Within HSE06, a C atom (bonded to 3 Si at 1.79 to 1.80 Å; 0.0 Å from the defect's centre; 0.8 Å into the 4H-SiC from the interface at the C face (000-1) of 4H-SiC) at a C dangling bond (backed by three Si) (charge -1; 0.8 Å into the 4H-SiC from the interface at the C face (000-1) of 4H-SiC) in a stack of SiO2/4H-SiC (polar faces, model 2) (remark: one small model of the interface) is found to have an intrinsic-atomic-orbital (IAO) charge of C (ground state) of -1.20 e.